According to PBEsol+DMFT, the (110) facet of Cr3W [No. 225] (10.3 Å film) has a highest long-lived on-site d-electron moment in the paramagnetic (PM) phase of 0.513 μ_B, a maximum short-time (τ = 0) d-shell moment of 2.204 μ_B and an effective mass enhancement of 1.312.
At the PBEsol+DMFT level, Hf(Zr) in MoZrO4 [No. 141] (1 in 4) shows a highest long-lived on-site d-electron moment in the paramagnetic (PM) phase of 1.886 μ_B and a maximum short-time (τ = 0) d-shell moment of 2.207 μ_B.
At the PBEsol+DMFT level, Mn2Sr2BaSi4O14 [No. 5] shows a highest long-lived on-site d-electron moment in the paramagnetic (PM) phase of 3.917 μ_B and a maximum short-time (τ = 0) d-shell moment of 3.996 μ_B.
According to PBEsol+DMFT, Au substituting for Cu in LaNi4Cu [P-6m2] (1 in 6) has a highest long-lived on-site d-electron moment in the paramagnetic (PM) phase of 0.178 μ_B and a maximum short-time (τ = 0) d-shell moment of 1.019 μ_B.